Simulation summary

formula & theory & remark & result \\
\hline
lone Ni adatom at a step of Mo(110) whose edge runs along a close-packed row & transition-state theory on r2SCAN+rVV10 & this method missed its lab check on barriers; the slab's magnetism may be an artefact; the prefactor is assumed, and may be tenfold off & single-path rate of adatom descent at the step via atomic exchange at 25 °C 6.3e-05 s⁻¹; single-path rate of adatom descent at the step via atomic exchange at 100 °C 0.12 s⁻¹; single-path rate of adatom descent at the step via atomic exchange at 250 °C 680 s⁻¹; single-path rate of adatom descent at the step via atomic exchange at 400 °C 81000 s⁻¹ \\
a single Au adatom at a B step (with a triangular microfacet) of Au(111) & transition-state theory on r2SCAN+rVV10 & this method missed its lab check on barriers; the prefactor is assumed, and may be tenfold off & single-path rate of adatom descent at the step via atomic exchange at 25 °C 9.8e+06 s⁻¹; single-path rate of adatom descent at the step via atomic exchange at 100 °C 1.1e+08 s⁻¹; single-path rate of adatom descent at the step via atomic exchange at 250 °C 1.6e+09 s⁻¹; single-path rate of adatom descent at the step via atomic exchange at 400 °C 7.1e+09 s⁻¹ \\
single Ir adatom at a B-type step on Ir(111) with 50% Ni in the edge row, at every other site & transition-state theory on PBEsol & the same calculation in r2SCAN+rVV10 missed its lab check on barriers; the adatom is metastable, as it's lower once it enters or rearranges the surface; the added element's arrangement is assumed; the prefactor is assumed, and may be tenfold off & single-path rate of adatom descent at the step via atomic exchange at 25 °C 250000 s⁻¹; single-path rate of adatom descent at the step via atomic exchange at 100 °C 6.4e+06 s⁻¹; single-path rate of adatom descent at the step via atomic exchange at 250 °C 2.6e+08 s⁻¹; single-path rate of adatom descent at the step via atomic exchange at 400 °C 2e+09 s⁻¹ \\
single Cu adatom at a B-type step on Cu(111) with 50% Ag in the edge row, at every other site & transition-state theory on r2SCAN+rVV10 & this method missed its lab check on barriers; the adatom is metastable, as it's lower once it enters or rearranges the surface; the added element's arrangement is assumed; the prefactor is assumed, and may be tenfold off & single-path rate of adatom descent at the step via atomic exchange at 25 °C 3.2e+10 s⁻¹; single-path rate of adatom descent at the step via atomic exchange at 100 °C 7.3e+10 s⁻¹ \\
single W adatom at an A step (with a square microfacet) of Ru(0001) & transition-state theory on r2SCAN+rVV10 with PBEsol's prefactor & this method missed its lab check on barriers; the adatom is metastable, as it's lower once it enters or rearranges the surface; the slab's magnetism may be an artefact; the prefactor is assumed, and may be tenfold off & single-path rate of adatom descent at the step via atomic exchange at 25 °C 5.8e+06 s⁻¹; single-path rate of adatom descent at the step via atomic exchange at 100 °C 7.8e+07 s⁻¹; single-path rate of adatom descent at the step via atomic exchange at 250 °C 1.5e+09 s⁻¹; single-path rate of adatom descent at the step via atomic exchange at 400 °C 7.8e+09 s⁻¹ \\
a single Rh adatom at a B step (with a triangular microfacet), with Mn in every second site of its edge, of Rh(111) & transition-state theory on r2SCAN+rVV10 with PBEsol's prefactor & this method missed its lab check on barriers; the adatom is metastable, as it's lower once it enters or rearranges the surface; the added element's arrangement is assumed; the prefactor is assumed, and may be tenfold off; only a scale, as the barrier is under 3 kT & single-path rate of adatom descent at the step via atomic exchange at 25 °C 4.7e+11 s⁻¹; single-path rate of adatom descent at the step via atomic exchange at 100 °C 6.5e+11 s⁻¹; single-path rate of adatom descent at the step via atomic exchange at 250 °C 9.2e+11 s⁻¹; single-path rate of adatom descent at the step via atomic exchange at 400 °C 1.1e+12 s⁻¹ \\
lone Cu adatom at a step of Al(100) whose edge runs along a close-packed row & transition-state theory on RPBE with r2SCAN+rVV10's prefactor & the same calculation in r2SCAN+rVV10 missed its lab check on barriers; the prefactor is assumed, and may be tenfold off & single-path rate of adatom descent at the step via atomic exchange at 25 °C 180 s⁻¹; single-path rate of adatom descent at the step via atomic exchange at 100 °C 22000 s⁻¹; single-path rate of adatom descent at the step via atomic exchange at 250 °C 5.3e+06 s⁻¹; single-path rate of adatom descent at the step via atomic exchange at 400 °C 1.1e+08 s⁻¹ \\
a single Cu adatom at a B step (with a triangular microfacet) of Pt(111) & transition-state theory on RPBE with PBEsol's prefactor & the same calculation in r2SCAN+rVV10 missed its lab check on barriers; the program warned about an electronic state; the prefactor is assumed, and may be tenfold off & single-path rate of adatom descent at the step via atomic exchange at 25 °C 0.054 s⁻¹; single-path rate of adatom descent at the step via atomic exchange at 100 °C 30 s⁻¹; single-path rate of adatom descent at the step via atomic exchange at 250 °C 40000 s⁻¹; single-path rate of adatom descent at the step via atomic exchange at 400 °C 2.2e+06 s⁻¹ \\
single Ru adatom at a B step (with a triangular microfacet) of fcc Co(111) & transition-state theory on r2SCAN+rVV10 with RPBE's prefactor & this method missed its lab check on barriers; the prefactor is assumed, and may be tenfold off; only a scale, as the barrier is under 3 kT & single-path rate of adatom descent at the step via atomic exchange at 400 °C 1.4e+11 s⁻¹ \\
Ag monomer at a B step, the kind with triangular microfacets, on Ag(111) & transition-state theory on r2SCAN+rVV10 & this method missed its lab check on barriers; the prefactor is assumed, and may be tenfold off & single-path rate of adatom descent at the step via atomic exchange at 25 °C 1.7e+09 s⁻¹; single-path rate of adatom descent at the step via atomic exchange at 100 °C 6.3e+09 s⁻¹; single-path rate of adatom descent at the step via atomic exchange at 250 °C 2.9e+10 s⁻¹ \\